First-principles data

[r2SCAN+U] PuPdBa2O6 [R-3]: energy of formation = -2.58 eV per atom
[r2SCAN] V4SbSe8 [I-4m2]: electrons per atom (filled shells, V 3d) = 3.7, band centre from the Fermi level (filled shells, V 3d) = -1.80 eV, electrons per atom (filled shells, Sb 5s) = 1.7, band centre from the Fermi level (filled shells, Sb 5s) = -9.72 eV, electrons per atom (filled shells, Sb 5p) = 2.6, electrons per atom (filled shells, Se 4p) = 4.5
[r2SCAN + SOC] RhNaBr4 [C2/m]: r2SCAN gap with the coupling = 0.96 eV
[r2SCAN] LaPdCu4 [F-43m]: nearest neighbours (Cu–Cu) = 2.50 Å, nearest neighbours (Pd–Cu) = 2.97 Å, nearest neighbours (La–Cu) = 2.98 Å